DFT results

[HSE06] HfNi3Zn2 intermetallic in P-3m1, (10-10) surface plane, film thickness 7.2 Å: work function Φ = 3.90 eV
[AM05] cesium sodium platinum arsenide CsNaPtAs2 in Cmcm, (100) surface plane, film thickness 13.6 Å: EA = 1.79 eV
[r2SCAN] magnesium cadmium selenide Mg2CdSe3 in Cc, (010) surface plane, film thickness 6.3 Å: EA = 3.44 eV
[PBEsol+SOC] uranium vanadium oxide UV2O6 in P-31m: largest atomic spin magnetic moment = 1.287 μB, largest orbital moment magnitude on any atom = 1.373 μB
[HSE06] yttrium selenide fluoride (11-20) in P63/mmc, film thickness 7.9 Å: EA = 3.07 eV
[r2SCAN+SOC] ZrTiN in Pmmn, Hf substituting for Zr, 25% Hf: electronic density of states near the Fermi level (within about 0.4 eV) = 0.647 states/eV per atom
[PBEsol] cubic perovskite strontium metasilicate, Mo_Si defect, sublattice concentration 1/8: total magnetic moment per cell = 2 μB
[HSE12s] tin telluride Sn5Te7 in P-3m1, P_Te defect (site 1 of 4), sublattice concentration 1/21: electronic density of states near the Fermi level (within about 0.4 eV) = 0.383 states/eV per atom
[HSE06] calcium iridium iron germanide CaIrFeGe2 in I-4m2, (100) surface plane, film thickness 6.1 Å: electronic density of states near the Fermi level (within about 0.2 eV) = 0.231 states/eV per atom, spin polarisation near the Fermi level = -2.74 %, largest atomic spin magnetic moment = 3.185 μB
[PBEsol] magnesium vanadium oxide MgVO3 in Cmcm, (010) surface plane, film thickness 15.2 Å: surface energy γ = 0.81 J m-2
[LDA] TiPt3, (100) film, about 8 Å thick, with Ir for the outermost Pt: work function Φ = 4.46 eV
[HISS] rhodium gallium germanide Rh2Ga2Ge in P-3m1: electronic density of states near the Fermi level (within about 0.4 eV) = 0.358 states/eV per atom
[PBEsol] Mg4Bi3 intermetallic in I-43d, neutral Va_Mg defect, in the bismuth-rich limit, using a cell of 28 atoms: E_f = 0.79 eV
[MS1] In4P3Sb in Pmm2, Pb substituting for In (next to 2 P and 2 Sb), 1 in 16 (remark: doubtful: it includes the strain energy of another functional's geometry): substitutional energy = 1.25 eV
[rMS-RPBEl] Hf12ZrAl3 intermetallic in P4/mmm, neutral Va_Hf defect (site 1 of 5), 32-atom cell, μi = μi(pure element) (remark: doubtful: it includes the strain energy of another functional's geometry): E_f = 2.35 eV
[HSE06] RhPd intermetallic in P-3m1, (10-10) surface plane, film thickness 9.4 Å (remark: doubtful: it includes the strain energy of another functional's geometry): surface energy γ = 1.58 J m-2